Computed values

PBE gives fcc titanium a density of states within about 0.2 eV of the Fermi level of 1.558 states/eV per atom and a mean Fermi velocity of 3.755 10⁵ m/s. LDA predicts that PdPtSi2 (P21/m) has a density of states within about 0.2 eV of the Fermi level of 0.251 states/eV per atom. PBE gives SbO2 (antimony(III,V) oxide) (No. 225) a density of states within about 0.2 eV of the Fermi level of 0.545 states/eV per atom, a mean Fermi velocity of 3.388 10⁵ m/s and an energy relative to the C2/c structure of 280.8 meV/atom. r2SCAN gives CoNi2Pt (No. 10) (in the unit cell of CoNi2Cu) a density of states within about 0.2 eV of the Fermi level of 0.901 states/eV per atom, a mean Fermi velocity of 3.451 10⁵ m/s, a spin polarisation near the Fermi level of -67.51 % and a largest spin moment on one atom of 1.834 μB. PBE predicts that FeNiB2 (No. 31) ([001]–[010] shear strain: +6.75%) (remark: doubtful) has a density of states within about 0.2 eV of the Fermi level of 0.404 states/eV per atom. r2SCAN+rVV10 gives L12 NbRu3 (Pm-3m) a density of states within about 0.2 eV of the Fermi level of 1.044 states/eV per atom and a mean Fermi velocity of 5.182 10⁵ m/s. WC gives face-centered cubic palladium a density of states within about 0.2 eV of the Fermi level of 2.138 states/eV per atom, a mean Fermi velocity of 2.885 10⁵ m/s, a shear modulus (Hill average) of 55.49 GPa, a Young's modulus (Hill average) of 153.2 GPa, an elastic constant C11 of 253.1 GPa and an elastic constant C12 of 192.6 GPa. Measurements on it find a shear modulus of 48.3 GPa, a Young's modulus of 121 GPa (isotropic mean value), a C11 of 227.1 GPa (single crystal, 300 K) and a C12 of 176 GPa (cubic, single crystal). PBE predicts that GaB3As2Sb2 (No. 156) (ε_[0001] = -1.6%, uniaxial) has a density of states within about 0.2 eV of the Fermi level of 0.047 states/eV per atom. LAK gives MoReP2Cl2 (No. 187) (at 2 GPa) a density of states within about 0.2 eV of the Fermi level of 0.663 states/eV per atom. PBEsol predicts that TiNb2CN2 (No. 107) has a density of states within about 0.2 eV of the Fermi level of 0.411 states/eV per atom. PBEsol predicts that Sr2RuNbO6 (No. 12) ((001) plane strained biaxially by +1.6%) has a density of states within about 0.2 eV of the Fermi level of 0.335 states/eV per atom, a spin polarisation near the Fermi level of -72.67 %, a largest spin moment on one atom of 0.749 μB, an energy relative to the unstrained cell of 4.656 meV/atom and a mean in-plane stress, positive in tension of 3.978 GPa. rSCAN predicts that Sn4PbGe3 (No. 156) has a density of states within about 0.2 eV of the Fermi level of 0.127 states/eV per atom. LDA predicts that L10 NiFe (No. 123) has a density of states within about 0.2 eV of the Fermi level of 0.602 states/eV per atom, a mean Fermi velocity of 4.846 10⁵ m/s, a spin polarisation near the Fermi level of -38.13 % and a largest spin moment on one atom of 2.637 μB. Experiment gives Fe0.5Ni0.5 (alloy, Fm-3m) an ordered moment of 2.54 μB (single crystal, for Fe, 300 K, disordered, neutron scattering). r2SCAN predicts that SrCaRu2O6 (No. 121) ((001) plane strained biaxially by -0.8%) (remark: doubtful: the average over energy may be far from the value at the Fermi level itself, and can even change the other way) has a density of states within about 0.2 eV of the Fermi level of 0.266 states/eV per atom. PBEsol predicts that NiRu (No. 123) has a density of states within about 0.2 eV of the Fermi level of 1.425 states/eV per atom and a mean Fermi velocity of 3.585 10⁵ m/s. PBEsol predicts that CuSnO2 (No. 74) ((100) plane strained biaxially by +1%) has a density of states within about 0.2 eV of the Fermi level of 0.458 states/eV per atom, a spin polarisation near the Fermi level of 10.34 %, a largest spin moment on one atom of 0.189 μB, an energy relative to the unstrained cell of 0.773 meV/atom and a mean in-plane stress, positive in tension of 1.007 GPa. PBEsol gives GeNb3C3Sn (No. 25) a density of states within about 0.2 eV of the Fermi level of 0.378 states/eV per atom. SCAN predicts that In3AlP2Bi2 (No. 160) (in the unit cell of In3AlP2Sb2) has a density of states within about 0.2 eV of the Fermi level of 0.129 states/eV per atom. PBEsol gives LaHfCoAu (No. 38) a density of states within about 0.2 eV of the Fermi level of 0.799 states/eV per atom and a mean Fermi velocity of 3.412 10⁵ m/s. LDA gives VCo2Si (No. 225) a density of states within about 0.2 eV of the Fermi level of 0.987 states/eV per atom, a mean Fermi velocity of 1.883 10⁵ m/s, a spin polarisation near the Fermi level of 32.42 % and a largest spin moment on one atom of 1.012 μB. PBEsol predicts that PMnO3 (No. 99) (at 5 GPa) has a density of states within about 0.2 eV of the Fermi level of 0.451 states/eV per atom, a spin polarisation near the Fermi level of -13.60 % and a largest spin moment on one atom of 2.438 μB. r2SCAN gives AuAlPCl (No. 160) a density of states within about 0.2 eV of the Fermi level of 0.216 states/eV per atom and a mean Fermi velocity of 4.387 10⁵ m/s. LDA gives ordered Ge0.125Si0.875 (No. 146) (-4.5% equibiaxial strain in (0001), other strain components zero) a density of states within about 0.2 eV of the Fermi level of 0.168 states/eV per atom. PBEsol predicts that MoP2 (molybdenum diphosphide) (No. 36) ([100]–[010] shear strain: +1.5%) has a density of states within about 0.2 eV of the Fermi level of 0.166 states/eV per atom, an energy relative to the unstrained cell of 1.298 meV/atom and a shear stress of 1.926 GPa.